Calculated properties

Within RPBE//PBE0-D3(BJ), the gas-phase reaction CH2CHCHCCH2 → CH2CCHCCH + H2 (remark: the same calculation in ωB97M-V missed its lab check on main-group barriers) is found to have a ΔH‡ at 298 K for one step of 321.3 kJ/mol.

the gas-phase reaction AgEt → AgH + C2H4 was studied in CCSD(T)//PBE0-D3(BJ) (remark: not checked against measurements), where its enthalpy of activation, ΔH‡, at T = 298 K for one step equals 228.4 kJ/mol.

Within CCSD(T)//PBE0-D3(BJ), the gas-phase reaction SiMe3(NEt2) + H2O → SiMe3(OH) + HNEt2 (remark: not checked against measurements; the barrier from the reactants' complex may be much higher) is found to have a single-step enthalpy of the transition state relative to separated reactants at 298 K of 86.9 kJ/mol.

the gas-phase silylation NbF5 + Si2Cl6 → Nb(SiCl3)F4 + SiCl3F was studied in PBE0-D3(BJ)//ωB97X-D3(BJ) (remark: not checked against measurements), where its H(TS) − H(separated reactants) at 298 K on the singlet (S = 0) surface equals 123.5 kJ/mol.